Simulation summary

Compound  Space group  Case  Theory  Result
irarsite (IrAsS)  P213  -  DFT (r2SCAN)  static relative permittivity 16.9
cubic Ba3WO6  Fm-3m  -  DFT (r2SCAN)  average electronic contribution to the dielectric constant 4.18
cubic Ca6PtO8  Fm-3m  T = 300 K  DFT (r2SCAN)  third-order force as a percentage of the second-order force for classical thermal displacements 17; 4ph percentage of the scattering rate of heat-carrying modes 4; percentage contribution of tunneling to thermal conductivity 3
tetragonal ZnIn2Se4  P-42m  T = 300 K  r2SCAN+rVV10  cutoff frequency for 50% of the phonon heat transport 39 cm⁻¹; cutoff frequency for 90% of the phonon heat transport 72 cm⁻¹
tetragonal AuCl  I41/amd  -  r2SCAN+SOC  undoped Seebeck coefficient α at 900 K (scattering rate ∝ DOS) -786 uV/K
orthorhombic MnSbSe2Br  Pnma  T = 300 K  r2SCAN+rVV10  median phonon group velocity (heat-carrying modes, minimum-κ direction) 1.3 km/s; median relaxation time of heat-carrying phonons along the lowest-κ direction 15 ps
Ba2Mn2OSe2F2  I4/mmm  at 300 K  DFT (r2SCAN)  κph 2.3 W/m-K; lattice contribution to thermal conductivity in the isotopically pure limit 2.3 W/m-K; κph with boundary scattering for 100 nm grains 1.9 W/m-K; phonon thermal diffusivity 1.2 mm²/s; isochoric volumetric heat capacity 1.95 MJ/(m³ K); heat-capacity-weighted anharmonic linewidth-to-frequency ratio in percent 3.3
orthorhombic Ag3NbTe2S2  Cmm2  T = 300 K  r2SCAN+rVV10  cutoff frequency for 50% of the phonon heat transport 19 cm⁻¹; cutoff frequency for 90% of the phonon heat transport 47 cm⁻¹
CaMg5Bi4  P-3m1  at 300 K  r2SCAN+rVV10  third-order force as a percentage of the second-order force for classical thermal displacements 24; 4ph percentage of the scattering rate of heat-carrying modes 14; percentage contribution of tunneling to thermal conductivity 9
orthorhombic CaRhIn  Pnma  -  DFT (r2SCAN)  average linear coefficient of thermal expansion (CTE) at 100 K 9.4 10⁻⁶/K; average linear coefficient of thermal expansion (CTE) at 200 K 12.0 10⁻⁶/K; average linear coefficient of thermal expansion (CTE) at 300 K 12.6 10⁻⁶/K; average linear coefficient of thermal expansion (CTE) at 400 K 12.9 10⁻⁶/K; average linear coefficient of thermal expansion (CTE) at 500 K 13.0 10⁻⁶/K; average linear coefficient of thermal expansion (CTE) at 700 K 13.1 10⁻⁶/K
rhombohedral MgMn3O7  R-3  -  r2SCAN+U  r.m.s. amplitude of thermal vibration of Mg along the c-axis at T = 298 K 0.083 Å; r.m.s. amplitude of thermal vibration of Mg transverse to the c-axis at T = 298 K 0.083 Å; r.m.s. amplitude of thermal vibration of Mn along the c-axis at T = 298 K 0.085 Å; r.m.s. amplitude of thermal vibration of Mn transverse to the c-axis at T = 298 K 0.056 Å; r.m.s. amplitude of thermal vibration of O along the c-axis at T = 298 K 0.091 Å; r.m.s. amplitude of thermal vibration of O transverse to the c-axis at T = 298 K 0.072 Å
monoclinic YAl3O6  C2/c  -  DFT (r2SCAN)  rms atomic displacement of yttrium per Cartesian direction at 0 K 0.034 Å; rms atomic displacement of aluminum per Cartesian direction at 0 K 0.042 Å; rms atomic displacement of oxygen per Cartesian direction at 0 K 0.052 Å